When the recoil ejection of MoF from the surface of monolayer of MoS2 with S replaced by F at 8.6 per nm² (collective outward-normal kick to MoF including bridging ligands, 3 Mo-S, 2 Mo-F and 2 F-Mo surface bonds, Mo 1.90 Å below the highest atom, 1.40 nm² cell, 0 K) is calculated with r2SCAN molecular dynamics (remark: not checked against measurements), the outward E_kin of MoF2 after escape (estimate for 10.65 eV recoil) is 0.64 eV, the outward E_kin of MoF2 after escape (estimate for 11 eV recoil) is 1.20 eV, the outward E_kin of MoF2 after escape (estimate for 11.73 eV recoil) is 2.05 eV and the outward E_kin of MoF2 after escape (estimate for 13.74 eV recoil) is 2.78 eV.